When trigonal ordered LaPd₂In₀.₅Al₀.₅ (space group P3̄m1, No. 164) is calculated with PET-OMat-S (machine-learned potential) (remark: without LO-TO splitting), the highest-frequency Γ mode without LO–TO splitting is 227 1/cm.
We ran HSE06 hybrid DFT on orthorhombic Ag₄VHf₅ (space group Cmmm, No. 65) and found that its atomic volume is 20 Å^3/atom.